{"compound": "CuIr", "space_group": "#166", "method": "PBEsol", "average DOS within approximately ±0.2 eV of the Fermi level [states/eV per atom]": 1.150, "mean Fermi velocity ⟨v_F⟩ [10⁵ m/s]": 3.791, "G_VRH [GPa]": 111.4, "isotropic Young's modulus in the Voigt–Reuss–Hill (VRH) scheme [GPa]": 294.0, "C11 [GPa]": 480.3, "C12 [GPa]": 207.4}
{"compound": "Hf2TiS4Se2", "space_group": "Cm", "method": "r²SCAN+rVV10", "calculated electronic band gap [eV]": 0.63}
{"compound": "Sn₂CdZnLa₃", "space_group": "#44", "method": "r2SCAN", "average DOS within approximately ±0.4 eV of the Fermi level [states/eV per atom]": 0.774, "highest zone-center phonon frequency of the computed cell [cm⁻¹]": 210.2}
{"compound": "Cu₃MoTi₄", "space_group": "#123", "method": "HSE06", "remark": "doubtful", "V/N [A^3/atom]": 15.0}